SnCd8Be7Si16As32 in I-4, #82
functional: r2SCANh
net spin moment: 0.00 μB/atom

Cd4Te2SeS in I-42m, #121
functional: the study of doping limits (r2SCAN, against HSE06's band edges)
n-type doping limit (E_CBM − EF): -0.76 eV
p-type pinning level E_pin − E_VBM: -0.16 eV
higher of the two doping limits, each measured into the gap from its band edge: -0.16 eV

Zn4BeS5 in I-4, (312) surface, against: water
functional: band alignment in G0W0 (on r2SCAN's bands)
G0W0 ionization potential: 7.46 eV
G0W0 driving force for oxygen evolution at pH 7: 2.20 eV

rock-salt CrN in Fm-3m
functional: HSE06 hybrid DFT
theoretical minimum direct energy gap: 1.87 eV

yttrium rhodium germanide (YRh4Ge6) in I-42m, #121
functional: r2SCAN meta-GGA
bulk elastic modulus: 147 GPa

hafnium zirconium nitride (HfZr2N4) in Pnma, #62
functional: HSE06 hybrid DFT
theoretical minimum direct energy gap: 0.84 eV

alpha-HfSb2
functional: r2SCAN meta-GGA
bulk elastic modulus: 89 GPa

calcium nitride (Ca3N2) in C2/m, #12
functional: r2SCAN meta-GGA
net spin moment: 0.00 μB/atom